DFT results

crystal	symmetry	method	crystallographic density Dx [g/cm^3]	formation energy with respect to competing phases [meV atom⁻¹]	cohesion energy [eV per atom]	total density of states (TDOS) at EF [per eV per atom]
Mg4BAsSe4	Cmc2_1	r2SCAN+rVV10	4.36	90	3.86	0.01